First-principles data

We ran DFT-r2SCAN on N on Sb's site in zinc-blende GaSb [F-43m] (neutral) and found that its diagonal element of the isotropic on-site force-constant matrix of N is 9.2 eV/Å².